Simulation summary

formula & space group & system & theory & remark & result \\
\hline
initially clean Cu(111) surface with Cl at a coverage of 6.1 × 10¹⁴ cm⁻² & - & recoil ejection of CuCl from the surface, CuCl with its shared ligands kicked outward normal to the surface, its Cu bonded to 9 surface Cu atoms and its Cl atoms making 2 bonds to surface Cu, Cu 1.86 Å under the uppermost atom, 0.66 nm², 0 K, one run at 6.766 eV recoil & r2SCAN molecular dynamics & - & sum of the sphere-projected local magnetic moments on the CuCl at 125.63 fs 0.00 μ_B; sum of the sphere-projected local magnetic moments on the CuCl at 147.58 fs 0.00 μ_B; sum of the sphere-projected local magnetic moments on the CuCl at 176.81 fs 0.00 μ_B; sum of the sphere-projected local magnetic moments on the CuCl at 203.26 fs 0.00 μ_B; sum of the sphere-projected local magnetic moments on the CuCl at 243.45 fs 0.00 μ_B; sum of the sphere-projected local magnetic moments on the CuCl at 292.35 fs 0.00 μ_B \\
I-covered InP(110) at a coverage of 8.2 I atoms/nm², starting from the clean surface & - & 1.47 nm² surface cell & r2SCAN+rVV10 & a rebuilt layer, which a real surface needn't reach & average Bader charge before modification on lifted surface In bonded to 4 added I 0.87 e; mean Bader charge on the modified surface, lifted In bonded to 4 added I 1.15 e \\
CdTe & - & Ag-on-Cd substitution next to a H interstitial defect, trigonal C_3v center, charge q = 0 & PBEsol at r2SCAN's lattice & - & length of the H–Te bond at the defect center in a supercell of 64 lattice sites with single-k-point sampling 1.739 Å \\
gaseous GeHEt & - & name: ethylhydridogermanium & G0W0@ωB97X-D3(BJ)//ωB97X-D3(BJ) & - & ionization energy of occupied level 1, counted from the highest, degenerate levels grouped 8.7 eV; ionization energy of occupied level 2, counted from the highest, degenerate levels grouped 10.6 eV; ionization energy of occupied level 3, counted from the highest, degenerate levels grouped 12.7 eV; ionization energy of occupied level 4, counted from the highest, degenerate levels grouped 13.1 eV; ionization energy of occupied level 5, counted from the highest, degenerate levels grouped 14.5 eV; ionization energy of occupied level 6, counted from the highest, degenerate levels grouped 15.4 eV \\
amorphous Ga-Zn oxide (Ga:Zn = 5:1) & - & Ga atom (bonded to 4 O; to 5 O without the defect; 3.85 Å from the defect) at interstitial H (charge -1; as H on metal; nearest metals Ga at 1.5 Å, Zn at 2.0 Å, Ga at 3.0 Å, Ga at 3.3 Å and Ga at 3.3 Å) & HSE06 on r2SCAN geometries & such values missed their lab check; a learned potential made the glass; usually not the lowest form at this charge; includes a lasting rearrangement of the glass & ⁷¹Ga C_Q 29.4 MHz \\
silylation channel of the gas-phase ReF$_{6}$ + Si$_{2}$H$_{6}$ reaction leading to Re(SiH$_{3}$)F$_{5}$ + SiH$_{3}$F & - & - & ωB97X-D3(BJ) & - & change in entropy from reactants to products at 298 K and 1 bar 17.1 J/(mol K); zero-point vibrational energy contribution to the heat of reaction 6.5 kJ/mol \\
N DB with three Ga back bonds near the Al$_{2}$SiO$_{5}$/(0001) GaN interface & - & 1.1 Å into the GaN from interface 2, the N face, (000-1), of GaN against Al2SiO5, total charge +1, reaction: among the atoms of N-H + H on an anion, a step that breaks N-H and O-H and forms N-H and O-H & r2SCAN + transition-state theory with a kT/h prefactor & one path at one site in one model; a more direct path may be much lower; not checked against measurements & common logarithm of the zero-point-corrected back-reaction rate in s⁻¹ at 125 °C -7.6; common logarithm of the zero-point-corrected back-reaction rate in s⁻¹ at 400 °C 1.0 \\
amorphous Ga-Zn oxide (Ga:Zn = 2:1) & - & Zn atom (neighbours O at 1.96, 1.98, 1.98, 2.02 and 2.36 Å; nearest metal Ga at 3.07 Å; 2.06 Å from the defect) at an O vacancy with one H 3.6 Å away (charge 0; as H on metal; the missing O was bonded to 2 Ga and 1 Zn; the metals nearest to the vacant site are Ga at 1.6 Å, Ga at 1.8 Å, Zn at 2.1 Å, Ga at 3.2 Å and Ga at 3.3 Å) & LAK on r2SCAN geometries & a learned potential made the glass; this form is never the stable one in HSE06 & local s spin magnetization inside the PAW sphere -0.001 electrons; p-orbital spin population in the atom's PAW sphere -0.001 electrons; d spin density integrated over the atom's PAW sphere 0.001 electrons \\
bare (001) surface of monoclinic HfO$_{2}$ & - & N atom (bonded to N and O) of intact adsorbed N2O, θ = 0.95 nm⁻² & r2SCAN+rVV10 & the surface is metastable, as it has a lower form & bonded N–N distance 1.23 Å; d_N-O 1.38 Å; height along the surface normal, measured from the adsorbate-free slab's topmost heavy atom 1.2 Å \\
low-density amorphous InGaZnO$_{4}$ (4.75 g/cm³) & - & O atom (neighbours Ga at 1.88 Å (which has 4 O), In at 2.03 Å (5 O), In at 2.11 Å (3 O); 3.15 Å from the defect) at an O vacancy (charge 0; the missing O was bonded to 1 In and 2 Ga; nearest metals In at 1.6 Å, Ga at 1.6 Å, Ga at 2.5 Å, Ga at 3.3 Å and Ga at 3.6 Å), 1 eV broadening, energies calibrated against the measured ZnO peak & r2SCAN with a full core hole & such values missed their lab check; a learned potential made the glass; includes a lasting rearrangement of the glass & X-ray absorption onset E$_{onset}$ at the O K edge (0.25 Mb criterion) 531.37 eV; center of mass of the O K-edge XAS spectrum between 528 and 548 eV 538.58 eV; O K-edge XAS peak position (1st of 4 peaks) 533.7 eV; hν at the 2nd of 4 O K-edge absorption maxima 536.6 eV; E$_{peak}$ (O K-edge absorption, peak 3 of 4) 541.5 eV; X-ray absorption peak energy E$_{p}$ (O K edge, 4th of 4 peaks) 544.9 eV \\
germanium dangling bond back-bonded to three oxygen atoms near the interface of GeO$_{2}$ with Ge(001) & - & 3.7 Å into the amorphous GeO2 from interface 2, total charge 0, reaction: Ge-H + HCl → Ge-Cl + H2 & RPBE & one path at one site in one model; an end point may not be fully relaxed; not checked against measurements & E$_{a}$,rev 1.66 eV \\
HfO$_{2}$ (polar orthorhombic Pca2₁) doped with La on 6.25% of the cation sublattice and charge-balanced by vacancies on 1.56% of O sites & - & (111) film, in-plane biaxial strain -2%, a single quasi-random Hf$_{30}$La$_{2}$O$_{63}$ configuration, best (lowest) unconstrained path found for reversing P in 32 f.u. & PBEsol & not checked against measurements & polarization switching barrier 46.9 meV per formula unit \\
bare monoclinic ZrO2(-111) & - & Cl atom (bonded to Si; Cl-Si 2.04 Å; one of 2 alike) of intact adsorbed Si2Cl6, coverage 0.75 per nm² & HSE06 ΔSCF on r2SCAN+rVV10 geometries & not checked against measurements; at best metastable, as a reacted form is lower & Cl 2p3/2 binding energy minus that of Cl bonded to Si in gaseous Si$_{2}$Cl$_{6}$ -1.64 eV \\
amorphous oxide with a metal composition of In:Ga:Zn = 1:1:2 & - & O atom (bonded to 1 Ga and 2 Zn; 3.22 Å from the defect) at an O vacancy (charge +2; the missing O was bonded to 1 Ga and 3 Zn; nearest metals Zn at 2.1 Å, Zn at 2.3 Å, Ga at 2.9 Å, Zn at 2.9 Å and Zn at 3.4 Å) & LAK on r2SCAN geometries & such values missed their lab check; a learned potential made the glass & nuclear quadrupole coupling constant C_Q of ¹⁷O 4.43 MHz \\
intermediate in the aqueous oxidation of the Si-H bond of Si(SiH3)(OH)2-H (a cluster model of silicon) by peracetic acid & - & 3 further explicit waters, etchant at 1 mol/L, multistep oxidation; at this point: adduct & ωB97M-V/SMD//B3LYP-D4 & - & Wiberg index of the scissile Si–H bond to the leaving group 0.85; IAO atomic charge at the Si centre 1.23 e; leaving-hydrogen IAO charge -0.22 e \\
GaN & - & Ru interstitial defect, charge +1, spin 1/2, about Cs symmetry, nucleus: Ru with 6 N at 2.21 to 2.50 Å and 6 Ga at 2.28 to 2.69 Å, part of the defect and with the most spin & HSE06 & not checked against measurements; this charge is never the stable one & C$_{Q}$(¹⁰¹Ru) -102 MHz; asymmetry parameter of the electric-field-gradient (EFG) tensor 0.23 \\
α-cristobalite SiO$_{2}$(101) with a single-silanol density of 4.9 nm⁻² & - & band of the O-H stretch of OH bonded to Hf (the 2nd highest in wavenumber of 3 such; one mode per cell) at the reacting site before the step Hf-O-H* + ZnEt2 → Hf-O-ZnEt* + C2H6 (earlier: HfCl4 binds at O-H and loses Cl as HCl, then H2O replaces the grafted group's Cl with OH, releasing HCl (three times)), cell area 1.6 nm² & PBEsol & not checked against measurements; rough, from few k-points & sum of the two in-plane components of the infrared intensity per cell 140 km/mol \\
amorphous In-Ga-Zn oxide (In:Ga:Zn = 3:1:1) & - & O atom (bonded to 3 In and 1 Ga; 3.99 Å from the defect) at interstitial H (charge -1; as H on metal; nearest metals In at 1.7 Å, Ga at 2.4 Å, Ga at 2.9 Å, In at 2.9 Å and In at 3.2 Å) & r²SCAN & such values missed their lab check; a learned potential made the glass; usually not the lowest form at this charge & nuclear quadrupole coupling constant C_Q of ¹⁷O 2.51 MHz; EFG tensor asymmetry 0.55 \\
stibnite Sb2S3 & Pnma & interstitial Ru & r2SCAN+rVV10 & the spin is unsure; a lower state may be missing & unpaired electron count at charge +6 0.0; unpaired electron count at charge +3 1; unpaired electron count at charge +2 0.0; unpaired electron count at charge -2 0.0; unpaired electron count at charge -4 0.0; Ru site-projected magnetic moment inside the PAW augmentation sphere, defect charge +3 0.67 μ_B \\
GaP & - & Mo-on-Ga substitution, net spin moment: 2 μB for charge +1, 1 μB for charge 0 & HISS & - & mass-weighted structural difference ΔQ = (Σ m$_{i}$ ΔR_i²)^½ between charge states +1 and 0 1.03 amu^½ Å; max. atomic displacement, +1/0 0.03 Å \\
NbN & P-6m2 & dissolved Sb, rich limits set by the pure elements or spontaneous vacancies, ignoring other compounds & r²SCAN & this method missed its lab check; this route is in doubt & Nb-rich equilibrium activation enthalpy of diffusion via V_N, with its most stable site as the zero of energy 7.53 eV; activation energy for N-vacancy-mediated diffusion at equilibrium under N-rich conditions, referenced to the most stable site 15.50 eV \\
In-Ga-O in the amorphous phase (In:Ga at. ratio 1:5) & - & H atom (neighbours Ga at 1.55 Å (which has 3 O); nearest O at 2.62 and 2.77 Å) at interstitial H (charge -1; as H on metal; nearest metals Ga at 1.6 Å, Ga at 2.9 Å, In at 3.4 Å, In at 3.4 Å and Ga at 3.5 Å) & HSE06 on r2SCAN geometries & such values missed their lab check, which had only other elements; a learned potential made the glass; usually not the lowest form at this charge & ²H quadrupole coupling constant C_Q 0.079 MHz; EFG tensor asymmetry 0.01 \\
bare wurtzite ZnO(10-10) & - & etch step CF3I(g) → CF3 (on 1 O) + I (on 2 Zn) (CF3I breaking its C-I bond), 1.34 nm² cell & r2SCAN+rVV10 & - & μ$_{⊥}$(products adsorbed) − μ$_{⊥}$(initial surface) per cell, positive toward the vacuum -0.17 e Å \\
rutile GeO$_{2}$ & P4$_{2}$/mnm & Al-on-Ge substitution next to an Al-on-Ge substitution, charge 0, spin 1, about Cs symmetry, nucleus: Al with 6 O at 1.85 to 2.02 Å, part of the defect, 2.02 Å from the atom with the most spin & HSE06 & the isotropic part lacks core polarization & isotropic component of the aluminum-27 hyperfine interaction -6.85 MHz; b(²⁷Al) = (A$_{∥}$ − A$_{iso}$)/2 0.51 MHz \\